| Formula | Space group | System | Theory | Remark | Result |
|---|---|---|---|---|---|
| rutile TiO₂ | - | under uniaxial strain of +2% in the [001] direction | GFN1-xTB (tight binding) | - | strain energy per atom 2.727 meV/atom; axial stress under uniaxial loading (tensile positive) 4.583 GPa |
| InGa2AlO6 | R3 | - | PBE | - | calculated lowest direct band-gap energy E_dir 2.572 eV |
| orthorhombic W₅MoN₆ | #44 | +1.5% (001) biaxial strain | r2SCAN | - | DOS near EF (about ±0.4 eV) 0.387 states/eV per atom; strain energy per atom 10.72 meV/atom; mean in-plane stress σ∥ (positive = tensile) 10.96 GPa |
| CoNi | Fd-3m | - | MEAM (force field) | - | atomic volume 11.0 Å3/atom |
| Cs2AgAsCl6 | P4/mmm | - | PBE | - | calculated energy gap 0.00 eV |
| ScSb3Se4Te2 | R3m | - | LDA | - | reciprocal of the direction-averaged inverse hole effective mass 0.277 mₑ; Hill shear modulus 25.01 GPa; E_VRH 62.48 GPa; elastic stiffness coefficient c11 91.82 GPa; elastic stiffness coefficient c12 27.21 GPa |
| VO₂ | - | sheet, at the lattice parameters of NbO₂ | LDA | - | DOS near EF (about ±0.2 eV) 0.822 states/eV per atom; largest local magnetic moment (spin contribution) 0.000 μ_B; spin polarisation near the Fermi level -35.09 % |
| tetragonal SnPb₃ | #115 | - | PET-MAD-S 1.6 (machine-learned potential) | - | Hill shear modulus 12.49 GPa; E_VRH 33.39 GPa; elastic stiffness coefficient c11 54.93 GPa; elastic stiffness coefficient c12 19.76 GPa; elastic stiffness coefficient c13 28.61 GPa; elastic stiffness coefficient c33 43.50 GPa |
| ZrBr4 | P2/c | +1.5% biaxial strain in the (001) plane | LDA | doubtful | electron band mass 2.20 mₑ |
| rhombohedral Sc₄AlN₅ | #166 | under uniaxial strain of -0.5% in the [112̄0] direction | PET-OMat-S (machine-learned potential) | - | strain energy per atom 0.286 meV/atom; axial stress under uniaxial loading (tensile positive) -1.711 GPa |
| trigonal TiMo₃N₄ | #164 | - | LAK | - | atomic volume 10.2 Å3/atom |
| hexagonal MoWN₂ | #187 | +2% biaxial strain in (0001), no Poisson relaxation | PET-OMat-S (machine-learned potential) | - | strain energy per atom 18.58 meV/atom; mean in-plane stress σ∥ (positive = tensile) 13.66 GPa |